Compound & System & Functional & Remark & Result \\
\hline
wurtzite-type Al$_{0.67}$Sc$_{0.33}$N with lanthanum substituted on 16.7% of the cation sites & no applied stress, one SQS realization with cell contents Al$_{24}$Sc$_{16}$La$_8$N$_{48}$, uniformly poled (one domain) & r2SCAN & the same calculation in r2SCAN+rVV10 missed its lab check & piezoelectric tensor component d$_{33}$ 20.6 pm/V; piezoelectric tensor component d$_{31}$ -9.2 pm/V; piezoelectric tensor component d$_{15}$ -6.8 pm/V; effective piezoelectric coefficient d33,f of a clamped film along c 10.11 pm/V \\
gas-phase ion-pair dissociation e⁻ + (CH$_2$SiH$_3$)$_2$ → SiH$_3$CHCH$_2$SiH$_3$⁺ + H⁻ + e⁻ & parent molecule: 1,4-disilabutane & r2SCAN-D4//ωB97X-D3(BJ) & not checked against measurements & thermodynamic threshold energy at 0 K 10.25 eV \\
surface reaction MoCl$_5$_ads → MoCl$_4$_ads + Cl_ads on Mo(110) with 10.7 × 10¹⁴ cm⁻² of preadsorbed NH & 1.12 nm² surface supercell & rev-vdW-DF2 & this method missed its lab check on clean surfaces' barriers; the barrier may be too high, as the path starts above the reactants' lowest state; the layer rearranges into a higher form than its reference, and a lower one may exist; the clean surface's value is doubtful & E$_{TS}$(covered) − E$_{TS}$(clean), both relative to the gas phase 4.52 eV \\
the gas-phase reaction GeMe3(CH2tBu) → GeMe3 + CH2tBu & - & ωB97M-V//PBE0-D3(BJ) & - & BDE_298 323.3 kJ/mol; free energy change ΔG for the reaction at 298 K, 1 bar 264 kJ/mol; free energy change ΔG for the reaction at 500 K, 1 bar 222 kJ/mol; free energy change ΔG for the reaction at 700 K, 1 bar 181 kJ/mol \\
coherent epitaxial Re film on Pd(100) & θ = 1 ML & r2SCAN+rVV10 & the slab's magnetism may be an artefact & work function 5.54 eV; shortest bond from the contact layer to a substrate Pd atom 2.66 angstrom; mean Bader charge per first-layer atom 0.22 e; absolute Hirshfeld spin moment per atom of the top layer 0.04 Bohr magnetons; top-layer d-band centroid relative to the Fermi energy -0.88 eV \\
a-La$_2$Si$_2$O$_7$ & reaction La-O + HF → La-F + H-O of one molecule with one La-O bond, at one 2.36 Å bond selected for low transition-state and product energies, attacked La coordinated by 7 O, leaving O by 3 La, La–O–La angles of 109° and 110° to the breaking bond & r2SCAN on r2SCAN+rVV10 geometries & the same calculation in r2SCAN+rVV10 missed its lab check on reaction energies; a learned potential made the glass; other bonds change too; the search is unsure in glasses with a metal; the molecule falls apart with no barrier; the attacked bond doesn't fully break & reaction energy ΔE referenced to the isolated molecule and the bare glass, negative if favorable -2.47 eV \\
NiF2 adsorbed on Ni-terminated δ-Ni2Si(100) (axes b < a < c) & - & detailed balance with unit sticking on RPBE//rev-vdW-DF2 & the same calculation in rev-vdW-DF2 missed its lab check on binding energies; a pose with a barely broken bond is lower; some starts fell apart, so it may be short-lived & log10 of the thermal desorption rate constant k$_{des}$ in s⁻¹ at 200 °C -4.1; log10 of the thermal desorption rate constant k$_{des}$ in s⁻¹ at 300 °C -0.5; log10 of the thermal desorption rate constant k$_{des}$ in s⁻¹ at 400 °C 2.0 \\
amorphous SiO$_2$ with 4.1×10¹⁴ OH/cm² & tetraisopropoxohafnium adsorbed, 1.45 nm² surface unit cell & r2SCAN+rVV10 & one patch of a glass that a learned potential made; the slab has a lower form & dipole moment change per cell upon adsorption (positive end outward = positive) 0.70 e Å; ZPE correction to the adsorption energy 0.03 eV; entropy change upon adsorption within the harmonic approximation, T = 250 °C, p = 1 bar -257 J/(mol K) \\